Pd$_{3}$PtTe$_{8}$ (10$\bar{1}$0) (space group P$\bar{3}$m1) (3.5 Å slab) was studied in HSE06 (remark: doubtful: this k-mesh is coarse for a metal), where its ionization potential equals 4.90 eV.